formula & system & method & remark & result \\
\hline
CH3C(CH3)NH adsorbed on Si-terminated TaSi2(10-12) & - & r²SCAN+rVV10//rev-vdW-DF2 & the same calculation in rev-vdW-DF2 missed its lab check & surface binding energy of the adsorbate, E$_b$ (negative if bound) -1.88 eV; formation energy relative to CH$_4$(g), NH$_3$(g) and H$_2$(g) 1.64 eV \\
CH$_3$(ads) on surface-fluorinated α-phase Al$_2$O$_3$(0001) with 15.3 bridging F per 100 Å² & non-dissociative adsorption, θ = 0.73 nm⁻² & RPBE-D3//r²SCAN+rVV10 & not checked against measurements & adsorption energy, negative when adsorption is favourable -0.12 eV \\
SiMe3Cl adsorbed on hydroxylated bixbyite In2O3(111), with 3.4 bridging OH per nm² & coverage 0.56 per nm², intact & RPBE-D3//r²SCAN+rVV10 & not checked against measurements; at best metastable, as a reacted form is lower in r2SCAN+rVV10 & adsorption energy, negative when adsorption is favourable -0.58 eV \\
HCOOH adsorbed on bare rutile TiO2(110) & coverage 0.87 per nm², intact & ωB97M-V//r²SCAN+rVV10 & depends on the slab's thickness; at best metastable, as a reacted form is lower in r2SCAN+rVV10 & adsorption energy, negative when adsorption is favourable -1.39 eV \\
Al(CH2CHCH2)I2 adsorbed on Al/Co-terminated CoAl(110) & - & rev-vdW-DF2 & this method missed its lab check; an adsorbate has partly split; close to its periodic image, so may depend on the cell's size; some starts fell apart, so it may be short-lived & surface binding energy of the adsorbate, E$_b$ (negative if bound) -3.63 eV; E$_{form}$ using solid Al and CH$_4$, HI and H$_2$ gases as references -2.17 eV \\
H$_2$S adsorbate on a bare m-HfO$_2$(001) slab & non-dissociative adsorption, θ = 0.95 nm⁻² & RPA+rSE@PBEsol//r²SCAN+rVV10 & not checked against measurements; the surface is metastable, as it has a lower form; at best metastable, as a reacted form is lower in r2SCAN+rVV10 & adsorption energy, negative when adsorption is favourable -1.07 eV \\
BuSH adsorbed on Ru(0001), with a full layer of H in fcc hollows & coverage 0.99 per nm², intact & r²SCAN+rVV10 & not checked against measurements & adsorption energy, negative when adsorption is favourable -0.65 eV \\
H$_2$S/AlN(10-10)-(NH$_2$,H) with one NH$_2$ on every top Al and one H on every top N & non-dissociative adsorption, θ = 1.08 nm⁻² & ωB97M-V//r²SCAN+rVV10 & not checked against measurements; at best metastable, as a reacted form is lower in r2SCAN+rVV10 & adsorption energy, negative when adsorption is favourable -0.30 eV \\
SiMe3(OMe) adsorbed on bare TiN(100) & non-dissociative adsorption, θ = 0.86 nm⁻² & rev-vdW-DF2 & the same calculation in r2SCAN+rVV10 missed its lab check & adsorption energy, negative when adsorption is favourable -0.84 eV \\
trisilylamine adsorbed on Si(100)-(2×1), with one OH and one H on each dimer, and every OH on the same side of the row & non-dissociative adsorption, θ = 0.85 nm⁻² & rev-vdW-DF2//r²SCAN+rVV10 & not checked against measurements & adsorption energy, negative when adsorption is favourable -0.56 eV \\
SiMe3Cl adsorbed on amorphous Si3N4 with 4.3 NH2 and 4.3 NH per nm² & non-dissociative adsorption, θ = 0.86 nm⁻² & RPA+rSE@PBEsol//r²SCAN+rVV10 & not checked against measurements; one small patch, and a learned potential made the glass; the surface is metastable, as it has a lower form & adsorption energy, negative when adsorption is favourable -0.49 eV \\
HCl on clean Si$_{0.5}$Ge$_{0.5}$(100)-p(2×2) with buckled dimers & non-dissociative adsorption, θ = 0.82 nm⁻² & ωB97M-V//r²SCAN+rVV10 & the same calculation in r2SCAN+rVV10 missed its lab check; one random arrangement of the alloy; at best metastable, as a reacted form is lower in r2SCAN+rVV10 & adsorption energy, negative when adsorption is favourable -0.42 eV \\